| formula | case | theory | remark | result |
|---|---|---|---|---|
| clean GaP(001)-2×4 with mixed dimers | reaction PH3(g) → PH2* + H* (dissociative adsorption; PH2 goes to the Ga atom and H to the P atom) at the two atoms of one dimer (bare Ga and bare P), 2.36 nm² cell | r2SCAN+rVV10 | - | bond distance of the new P-Ga bond in the product state 2.34 angstrom; bond distance of the new H-P bond in the product state 1.42 angstrom |
| clean Al₀.₅Ga₀.₅As (110) | reaction PH3(g) → PH2* + H* (dissociative adsorption; PH2 goes to the Ga atom and H to the As atom) at two bonded surface atoms (bare Ga and bare As), 1.36 nm² supercell | r2SCAN+rVV10 | one random arrangement of the alloy | bond distance of the new P-Ga bond in the product state 2.33 angstrom; bond distance of the new H-As bond in the product state 1.51 angstrom |